## a-InGaZnO4 (cooling rate 3 K/ps), H atom (neighbours In at 2.02 Å (which has 5 O), Ga at 2.13 Å (5 O); nearest O at 2.24 and 2.34 Å) with the most spin in its sphere at interstitial H (charge 0; as H on metal; nearest metals In at 2.0 Å, Ga at 2.1 Å, Ga at 2.7 Å, Ga at 2.7 Å and In at 2.8 Å)
DFT-r2SCAN results
remark: a learned potential made the glass; the structure isn't a minimum in HSE06; this form is never the stable one in HSE06
¹H a_iso: 1087 MHz
¹H A-tensor principal value (smallest by absolute value): 1082 MHz
principal hyperfine parameter Aii of ¹H (second largest in magnitude): 1085 MHz
largest-magnitude principal value of the ¹H hyperfine tensor: 1094 MHz

## amorphous Ga2O3, H atom (neighbours Ga at 1.75 Å (which has 4 O), Ga at 1.78 Å (4 O); nearest O at 2.38 and 2.69 Å) at an O vacancy holding one H (charge 0; as H on metal; the missing O was bonded to 3 Ga; nearest metals Ga at 1.9 Å, Ga at 2.0 Å, Ga at 3.0 Å, Ga at 3.0 Å and Ga at 3.0 Å)
DFT-r2SCAN results
remark: not checked against measurements; a learned potential made the glass; this form is never the stable one in HSE06
¹H a_iso: 15.3 MHz
¹H A-tensor principal value (smallest by absolute value): 12.5 MHz
principal hyperfine parameter Aii of ¹H (second largest in magnitude): 13.0 MHz
largest-magnitude principal value of the ¹H hyperfine tensor: 20.5 MHz

## amorphous ternary oxide containing indium and gallium in a mole ratio of 1 to 2, H atom (neighbours Ga at 1.55 Å (which has 3 O); nearest O at 2.81 and 2.82 Å) at an O vacancy holding two H (charge +1; as two H on metals; the missing O was bonded to 1 In and 2 Ga; nearest metals Ga at 1.8 Å, In at 2.4 Å, In at 3.1 Å, Ga at 3.3 Å and Ga at 3.4 Å)
HSE06 on r²SCAN geometries results
remark: a learned potential made the glass; this form is never the stable one in HSE06
¹H a_iso: 18.5 MHz
¹H A-tensor principal value (smallest by absolute value): 16.2 MHz
principal hyperfine parameter Aii of ¹H (second largest in magnitude): 16.7 MHz
largest-magnitude principal value of the ¹H hyperfine tensor: 22.7 MHz

## amorphous ternary oxide containing gallium and zinc in a mole ratio of 1 to 5, H atom (neighbours Zn at 1.82 Å (which has 2 O), Zn at 1.83 Å (3 O), Zn at 1.86 Å (3 O); nearest O at 2.83 and 2.91 Å) at an O vacancy holding one H (charge 0; as H on metal; the missing O was bonded to 4 Zn; nearest metals Zn at 1.8 Å, Zn at 1.8 Å, Zn at 2.2 Å, Zn at 2.7 Å and Zn at 3.3 Å)
DFT-r2SCAN results
remark: not checked against measurements; a learned potential made the glass; it may ionize in a larger cell; this form is never the stable one in HSE06
¹H a_iso: 12.1 MHz
¹H A-tensor principal value (smallest by absolute value): 10.8 MHz
principal hyperfine parameter Aii of ¹H (second largest in magnitude): 11.1 MHz
largest-magnitude principal value of the ¹H hyperfine tensor: 14.5 MHz

## amorphous multicomponent oxide with In, Ga and Zn cations in a mole ratio of 2:1:2, H atom (neighbours In at 1.91 Å (which has 4 O), In at 1.93 Å (5 O); nearest O at 2.64 and 2.80 Å) at an O vacancy holding one H (charge 0; as H on metal; the missing O was bonded to 3 In and 1 Ga; nearest metals Ga at 1.8 Å, In at 2.4 Å, In at 2.5 Å, In at 2.6 Å and Ga at 3.4 Å)
DFT-r2SCAN results
remark: not checked against measurements; a learned potential made the glass; it may ionize in a larger cell; this form is never the stable one in HSE06
¹H a_iso: 95 MHz
¹H A-tensor principal value (smallest by absolute value): 90.0 MHz
principal hyperfine parameter Aii of ¹H (second largest in magnitude): 91.0 MHz
largest-magnitude principal value of the ¹H hyperfine tensor: 104 MHz

## amorphous In-Ga oxide (In:Ga = 1:5), H atom (neighbours Ga at 1.58 Å (which has 3 O), In at 2.10 Å (5 O); nearest O at 2.61 and 2.84 Å) at an O vacancy holding one H (charge 0; as H on metal; the missing O was bonded to 1 In and 2 Ga; nearest metals Ga at 1.8 Å, Ga at 2.0 Å, In at 2.1 Å, Ga at 3.6 Å and Ga at 3.6 Å)
LAK on r²SCAN geometries results
remark: not checked against measurements; a learned potential made the glass; it may ionize in a larger cell; this form is never the stable one in HSE06
¹H a_iso: 76.1 MHz
¹H A-tensor principal value (smallest by absolute value): 70.1 MHz
principal hyperfine parameter Aii of ¹H (second largest in magnitude): 71.7 MHz
largest-magnitude principal value of the ¹H hyperfine tensor: 86.4 MHz

## amorphous ternary oxide containing gallium and zinc in a mole ratio of 1 to 1, H atom (neighbours Zn at 1.78 Å (which has 3 O), Zn at 1.80 Å (3 O); nearest O at 2.45 and 2.48 Å; H at 1.52 Å) at an O vacancy holding two H (charge +1; as two H on metals; the missing O was bonded to 2 Ga and 1 Zn; nearest metals Ga at 2.0 Å, Zn at 2.0 Å, Ga at 2.4 Å, Zn at 3.1 Å and Ga at 3.2 Å)
DFT-r2SCAN results
remark: a learned potential made the glass; the structure isn't a minimum in HSE06; this form is never the stable one in HSE06
¹H a_iso: 466 MHz
¹H A-tensor principal value (smallest by absolute value): 458 MHz
principal hyperfine parameter Aii of ¹H (second largest in magnitude): 461 MHz
largest-magnitude principal value of the ¹H hyperfine tensor: 478 MHz

## amorphous ternary oxide containing gallium and zinc in a mole ratio of 2 to 1, H that isn't a hydroxyl's at interstitial H (charge 0; with a neutral H atom or a hole on O)
DFT-r2SCAN results
remark: a learned potential made the glass; such forms are almost never the stable ones; some sites aren't minima in HSE06
average isotropic ¹H HFCC for 4 sites: 811 MHz
¹H hyperfine Fermi contact term (minimum over 4 sites): 437 MHz
maximum isotropic ¹H hyperfine coupling constant over 4 sites: 968 MHz
¹H isotropic HFCC std. dev. (1σ, 4 sites): 251 MHz